First-principles data

## Fe8Al2Si (C2/m, #12), spins antiparallel between neighbouring (010) planes
rMS-RPBEl results
remark: doubtful: it includes the strain energy of another functional's geometry
energy relative to the ferromagnetic start: 86.06 meV per Fe atom

## Fe6AlGe (P-6m2, #187), spins antiparallel between neighbouring (0001) planes
WC results
remark: doubtful: it includes the strain energy of another functional's geometry
energy relative to the ferromagnetic start: 101.9 meV per Fe atom

## Nb3WFe2 (P4/mmm, #123), spins antiparallel between neighbouring (100) planes
SCAN results
remark: doubtful: it includes the strain energy of another functional's geometry
energy relative to the ferromagnetic start: 27.65 meV per Fe atom

## BaFeSbO6 (P312, #149), spins antiparallel between neighbouring (0001) planes
OFR2 results
remark: doubtful: it includes the strain energy of another functional's geometry
energy relative to the ferromagnetic start: -1.70 meV per Fe atom